Formula & Symmetry & Method & Result \\
\hline
MgIrSi & Pnma & r²SCAN & DOS at E$_F$ with SOC 0.35 per eV per atom; binding energy per atom relative to free atoms (SOC included) 4.99 eV/atom \\
Rb$_2$NaMnI$_6$ & R$\bar{3}$m & r²SCAN+U+rVV10 & DOS at E$_F$ with SOC 0.46 per eV per atom \\